When CuHg2InS4 (Cm) (lattice parameters set to CuHg2InSe4 values) is calculated with HSE, the calculated band gap is 0.44 eV.